Calculations on hole transport in Bi$_3$O$_2$Se$_3$ in No. 139 with r²SCAN + spin-orbit coupling (remark: The undoped crystal's own electrons and holes change the coefficient by 10 μV/K or more up to 10¹⁹ per cm³ at 300 K, up to 10²⁰ at 600 K and up to 10²⁰ at 900 K, and the second set's often at heavier doping and lower temperature too. Those values, of which some even have their sign reversed, hang on the gap, and on giving electrons and holes the same relaxation time. r2SCAN usually makes a gap too narrow. HSE06 gives these bands a gap of 0.38 eV) yield a Seebeck coefficient S at T = 300 K and doping concentration 1e+18 cm⁻³ of -218 uV/K, a Seebeck coefficient S at T = 300 K and doping concentration 1e+19 cm⁻³ of 150 uV/K, a Seebeck coefficient S at T = 300 K and doping concentration 1e+20 cm⁻³ of 174 uV/K and a Seebeck coefficient S at T = 300 K and doping concentration 1e+21 cm⁻³ of 74 uV/K.

With DFT-r2SCAN, we obtain for Al2SnO4 in Ama2 a second-order elastic constant C$_{11}$ of 138 GPa, a second-order elastic constant C$_{12}$ of 43.1 GPa, a second-order elastic constant C$_{13}$ of 38.3 GPa, a second-order elastic constant C$_{22}$ of 112 GPa, a second-order elastic constant C$_{23}$ of 18.4 GPa and a second-order elastic constant C$_{33}$ of 143 GPa.

With DFT-r2SCAN, we obtain for CaTa$_4$O$_{11}$ in No. 182 (at a temperature of 600 K) a lattice thermal conductivity (k$_L$) of 1.7 W/mK, an isotopically pure κ$_{ph}$ of 1.7 W/mK, a lattice thermal conductivity including grain-boundary scattering (100 nm grains) of 1.6 W/mK, a lattice component of thermal diffusivity of 0.59 mm²/s, a volumetric heat capacity at constant volume of 2.95 MJ/(m³ K) and a heat-capacity-weighted anharmonic linewidth (% of frequency) of 7.4.

Calculations on Ba$_4$CaCu$_2$O$_6$(CO$_3$) in No. 38 with DFT-r2SCAN (remark: Its Cu is formally divalent, but has no moment here. Opposed spins weren't tried, and may lie lower and have a far wider gap, so this state and its values may be false; without LO-TO splitting) yield a maximum zone-center phonon frequency (no LO-TO splitting) of 1434 1/cm.